According to r2SCAN + spin-orbit coupling, MgInVO4 [C2/m] has a magneto-crystalline anisotropy energy E_MCA of 0.049 meV per magnetic atom.
According to r2SCAN + spin-orbit coupling, Ti4VN [Cmc21] has a magneto-crystalline anisotropy energy E_MCA of 0.019 meV per magnetic atom.
According to r2SCAN + spin-orbit coupling, SrPbMn2Cl8 [I-4m2] has a magneto-crystalline anisotropy energy E_MCA of -0.16 meV per magnetic atom.
At the r2SCAN + spin-orbit coupling level, FeCo2CuN [P4/mmm] shows a magneto-crystalline anisotropy energy E_MCA of -0.19 meV per magnetic atom.
At the r2SCAN + spin-orbit coupling level, MnCrAsO6 [P42nm] shows a magneto-crystalline anisotropy energy E_MCA of -0.058 meV per magnetic atom.
At the r2SCAN + spin-orbit coupling level, Co3NiAl4 [P4/mmm] shows a magneto-crystalline anisotropy energy E_MCA of 0.0080 meV per magnetic atom.
At the r2SCAN + spin-orbit coupling level, rhombohedral CrCl3 shows a magneto-crystalline anisotropy energy E_MCA of -0.0056 meV per magnetic atom.
According to r2SCAN + spin-orbit coupling, VCo2Pt2 [Cmcm] has a magneto-crystalline anisotropy energy E_MCA of 1.1 meV per magnetic atom.
At the r2SCAN + spin-orbit coupling level, Ca2Mn(BO3)2 [C2/m] shows a magneto-crystalline anisotropy energy E_MCA of 0.0063 meV per magnetic atom.
According to r2SCAN + spin-orbit coupling, NiPd2Pt [P4mm] has a magneto-crystalline anisotropy energy E_MCA of 0.87 meV per magnetic atom and a magnetic anisotropy field HK of 15 T.
According to r2SCAN + spin-orbit coupling, MnIrPt6 [C2/m] has a magneto-crystalline anisotropy energy E_MCA of 2.8 meV per magnetic atom.
At the r2SCAN + spin-orbit coupling level, ZnMn2F6 [Pnnm] shows a magneto-crystalline anisotropy energy E_MCA of 0.0046 meV per magnetic atom.